[PBE] Ca3Cl2Cu2O4 (I4/mmm), (101) surface, slab thickness = 7.6 Å: work function φ = 5.36 eV
[BLYP] AsNbPTa (Pc), (010) surface, slab thickness = 14.5 Å: work function φ = 3.69 eV
[PBE] AgSn2 (Fm-3m), (111) surface, slab thickness = 11.8 Å: work function φ = 4.10 eV
[PBE+D3(BJ)] AgAuCu2Sn2 (I4mm), (100) surface, slab thickness = 6.2 Å: work function φ = 4.39 eV
[PBE] C3Hf2Ti (P-3m1), (10-10) surface, slab thickness = 5.5 Å: work function φ = 3.70 eV
[PBE] L12 FePd3 (Pm-3m), (111) surface, slab thickness = 11.0 Å: work function φ = 4.89 eV
[LDA] Ru, (0001)-oriented film, approximately 13 Å thick, with Pt on the outermost Ru sites: work function φ = 5.83 eV
[r2SCAN] PtSiTi (Pnma), (010) surface, slab thickness = 7.6 Å: work function φ = 4.72 eV